Calculated properties

| Compound | Space group | Case | Theory | Remark | Result |
|---|---|---|---|---|---|
| WSi7GeC7 | Cm | close pair | DFT (PBEsol) | - | density of electronic states g(E) within roughly 0.4 eV on either side of the Fermi level 0.212 states/eV per atom |
| Nb₃Te | Pm3̄n | Cl_Te, 1 in 16 | DFT (PBEsol) | - | density of electronic states g(E) within roughly 0.4 eV on either side of the Fermi level 0.534 states/eV per atom |
| Ba2CaCu2ZnO6 | P4/mmm | neutral O vacancy (5-fold site), 48-atom cell | vdW-DF2 | - | density of electronic states g(E) within roughly 0.4 eV on either side of the Fermi level 0.133 states/eV per atom |
| Mo3Co3Al2 | R32 | Si substituting for Al, 1 in 8 | r2SCAN meta-GGA | - | density of electronic states g(E) within roughly 0.4 eV on either side of the Fermi level 0.861 states/eV per atom |
| HfTaSe | P4/nmm | - | r2SCAN+SOC | - | density of electronic states g(E) within roughly 0.4 eV on either side of the Fermi level 0.559 states/eV per atom |
| V4InC2Sb | P-6m2 | W substituting for V (site 2 of 2), 1 in 16 | HSE12 | - | density of electronic states g(E) within roughly 0.4 eV on either side of the Fermi level 0.411 states/eV per atom |
| TaPt₉Ga₂ | P4/mmm | Nᵢ⁰, 24-atom cell | HISS | - | density of electronic states g(E) within roughly 0.4 eV on either side of the Fermi level 0.325 states/eV per atom |
| Mo12PtGe3 | Pmmm | neutral Mo vacancy (site 3 of 5), 32-atom cell | HISS | - | density of electronic states g(E) within roughly 0.4 eV on either side of the Fermi level 0.481 states/eV per atom |
| Mg₃Y₃PdGa₂ | P31m | Pd_Mg⁰, 27-atom cell | OFR2 | - | density of electronic states g(E) within roughly 0.4 eV on either side of the Fermi level 0.774 states/eV per atom |
| CuZrP₂ | P4/nmm | - | vdW-DF3-opt1 | - | density of electronic states g(E) within roughly 0.4 eV on either side of the Fermi level 0.294 states/eV per atom |
| Pt₆Cu₈SnPb | P1̄ | - | HSE06 hybrid DFT | - | density of electronic states g(E) within roughly 0.4 eV on either side of the Fermi level 0.235 states/eV per atom |
| HfZr₁₂Al₃ | P4/mmm | V_Al⁰ (site 2 of 2), 32-atom cell | r2SCAN+D3(BJ)-ATM | - | density of electronic states g(E) within roughly 0.4 eV on either side of the Fermi level 1.029 states/eV per atom |
| Y₃Au₂Al₇ | R3̄m | Li_Au, 16.7% Li | MS-B86bl | doubtful: the cell isn't fully relaxed | density of electronic states g(E) within roughly 0.4 eV on either side of the Fermi level 0.356 states/eV per atom |
| Sm₃AlC | Pm3̄m | - | HSE06 hybrid DFT | - | density of electronic states g(E) within roughly 0.4 eV on either side of the Fermi level 0.510 states/eV per atom; spin polarisation in the vicinity of the Fermi level -4.03 %; largest on-site spin moment 5.012 Bohr magnetons |
| RuCo₆ | R3̄m | - | optB86b-vdW | - | density of electronic states g(E) within roughly 0.4 eV on either side of the Fermi level 1.310 states/eV per atom; spin polarisation in the vicinity of the Fermi level -40.50 %; largest on-site spin moment 1.626 Bohr magnetons |
| MgTiPd₁₄ | P4/mmm | Mg_Pd⁰ (site 2 of 5), 32-atom cell | LAK | doubtful: the average over energy may be far from the value at the Fermi level itself, and can even change the other way | density of electronic states g(E) within roughly 0.4 eV on either side of the Fermi level 0.875 states/eV per atom |
| Mg₁₂PdIn₃ | P4/mmm | Ca_Mg (site 1 of 5), 4.17% Ca | SCAN+rVV10 | - | density of electronic states g(E) within roughly 0.4 eV on either side of the Fermi level 0.410 states/eV per atom |
| TaNbCo₂Cu₂ | Cm | V_Cu⁰ (next to 1 Co and 5 Cu), 36-atom cell | DFT (PBEsol) | - | density of electronic states g(E) within roughly 0.4 eV on either side of the Fermi level 1.194 states/eV per atom |
| RuRhGa₂ | P4/mmm | - | DFT (PBEsol) | - | density of electronic states g(E) within roughly 0.4 eV on either side of the Fermi level 0.462 states/eV per atom |
| Ti₂Ag | I4/mmm | Bi_Ag, 1 in 9 | r2SCAN+SOC | - | density of electronic states g(E) within roughly 0.4 eV on either side of the Fermi level 0.834 states/eV per atom |
| YAuSi | P6₃/mmc | V_Y⁰, 24-atom cell | rVV10 | - | density of electronic states g(E) within roughly 0.4 eV on either side of the Fermi level 0.529 states/eV per atom |
| Hf2S | P63/mmc | Ir substituting for Hf, 1 in 16 | r2SCAN meta-GGA | - | density of electronic states g(E) within roughly 0.4 eV on either side of the Fermi level 0.406 states/eV per atom |
| Ti₁₃Ni₂ | P1̄ | Mo_Ti (next to 3 Ni and 11 Ti), 3.85% Mo | DFT (PBEsol) | - | density of electronic states g(E) within roughly 0.4 eV on either side of the Fermi level 1.323 states/eV per atom |
| Ca₂Rh₃Pt | R3̄m | Mg_Ca, 1 in 8 | MS0 | - | density of electronic states g(E) within roughly 0.4 eV on either side of the Fermi level 0.726 states/eV per atom |
| Y₄Ag₂InGa | R3̄m | V_Y⁰ (14-fold site), 32-atom cell | r2SCAN+SOC | - | density of electronic states g(E) within roughly 0.4 eV on either side of the Fermi level 0.578 states/eV per atom |
| WSe3 | Cmcm | - | BEEF-vdW | - | density of electronic states g(E) within roughly 0.4 eV on either side of the Fermi level 0.486 states/eV per atom |
| Ti₆PtAu | Pm3̄ | Cu_Au, 1 in 4 | optB88-vdW | - | density of electronic states g(E) within roughly 0.4 eV on either side of the Fermi level 1.221 states/eV per atom |
| Sn₁₂GaGe₁₇C₆ | Cm | - | r2SCAN meta-GGA | - | density of electronic states g(E) within roughly 0.4 eV on either side of the Fermi level 0.089 states/eV per atom |
| Ta₄Pt₄SiGe₃ | Pm | - | HISS+SOC | - | density of electronic states g(E) within roughly 0.4 eV on either side of the Fermi level 0.347 states/eV per atom |
| V5SeS3 | Cm | - | HSE06 hybrid DFT | - | density of electronic states g(E) within roughly 0.4 eV on either side of the Fermi level 0.423 states/eV per atom |
| Ti₃Ga | Pm3̄n | Ge_Ga, 1 in 8 | r2SCAN meta-GGA | - | density of electronic states g(E) within roughly 0.4 eV on either side of the Fermi level 1.266 states/eV per atom |
| ε-titanium(II) oxide | - | In_Ti (6-fold site), 1 in 18 | r2SCAN meta-GGA | - | density of electronic states g(E) within roughly 0.4 eV on either side of the Fermi level 0.152 states/eV per atom |